We ran harmonic transition-state theory on RPBE//rev-vdW-DF2 on the reaction Ru(CH2CHCHCH2)(PhEt)* + O* → Ru(CH2CHCHCH)(PhEt)* + OH* on Ru(0001) (PhEt: ethylbenzene) and found that its log10 of the forward rate constant in s⁻¹ (200 °C, per site at unit coverages) is -5.1, its log10 of the forward rate constant in s⁻¹ (300 °C, per site at unit coverages) is -2.0, its log10 of the forward rate constant in s⁻¹ (400 °C, per site at unit coverages) is 0.2 and its log10 of the backward rate constant in s⁻¹ (300 °C, per site at unit coverages) is -6.6.
When the reaction MoO2(acac)2* + O* → MoO2(acac)* + CH3C(O)2CHC(CH3)O* on Mo(111) (acac: acetylacetonate) is calculated with harmonic transition-state theory on RPBE//rev-vdW-DF2 (remark: the saddle is only one stage's, and another may be higher; the barrier may be too low, as DFT didn't follow the whole path; DFT didn't follow the whole path), the log10 of the forward rate constant in s⁻¹ (200 °C, per site at unit coverages) is 1.4, the log10 of the forward rate constant in s⁻¹ (300 °C, per site at unit coverages) is 3.3, the log10 of the forward rate constant in s⁻¹ (400 °C, per site at unit coverages) is 4.7 and the log10 of the backward rate constant in s⁻¹ (300 °C, per site at unit coverages) is 0.6.